Computed values

HISS predicts that Al6Co2NiRh3 [#71] has an average volume per atom of 12.2 Å^3/atom.

DFT-PBEsol gives a neutral Ir vacancy in IrLa4SSe2 [#10] (32-atom supercell, referenced to the pure elements) an energy of formation of 1.34 eV.

SevenNet-0 (machine-learned potential) gives a neutral Te vacancy in NpSbTe [#129] (24-atom supercell, referenced to the pure elements) an energy of formation of 2.35 eV.

optB88-vdW gives a neutral single vacancy in As (arsenic) [#164] (36-atom supercell, referenced to the pure elements) (remark: doubtful: it includes the strain energy of another functional's geometry) an energy of formation of 1.48 eV.

DFT-PBEsol gives AsC2Cr4Ge (11-20) [#187] (thickness t = 4.4 Å) a net magnetization of 0.48 μB per atom.

SCAN+rVV10 gives ordered Sc0.6Ga0.2Al0.2N (010) [#44] (thickness t = 8.8 Å) an E_vac − E_CBM of 2.99 eV.

DFT-PBEsol predicts that PtSn3Te8 [#164] has a theoretical density of 7.646 g/cm^3, a mean distance to the closest neighbouring atom of 2.846 Å, an a-axis lattice constant of 8.405 Å, a c of 5.580 Å, a mean Pt–neighbor distance (6 nearest neighbors) of 2.731 Å and a mean Sn–neighbor distance (6 nearest neighbors) of 3.003 Å.

DFT-r2SCAN predicts that CoNi2AgAl4 [P4/mmm] has a N(E) within ~0.4 eV of EF of 0.321 states/eV per atom, a spin polarisation near the Fermi level of -15.46 % and a max. atomic spin moment ms of 1.093 μ_B.